- a single Pt adatom at an A step (with a square microfacet) of Au(111): transition-state theory on PBEsol with r²SCAN+rVV10's prefactor (remark: the same calculation in r2SCAN+rVV10 missed its lab check on barriers) hop frequency per pathway on the terrace at 25 °C 2e+09 s⁻¹, hop frequency per pathway on the terrace at 100 °C 7.6e+09 s⁻¹, hop frequency per pathway on the terrace at 250 °C 3.5e+10 s⁻¹
- single adatom of Pt at a step of type A (square microfacet) on Ag(111): transition-state theory on r²SCAN+rVV10 (remark: this method missed its lab check on barriers; the adatom is metastable, as it's lower once it enters or rearranges the surface; only a scale, as the barrier is under 3 kT) hop frequency per pathway on the terrace at 250 °C 1.5e+11 s⁻¹, hop frequency per pathway on the terrace at 400 °C 2.4e+11 s⁻¹